{"compound": "Bi2Te3(0001)/WS2(0001) heterostructure", "method": "r²SCAN+rVV10 with HSE06 band edges", "valence offset (film less substrate) [eV]": 0.22, "conduction offset (film less substrate) [eV]": -1.19}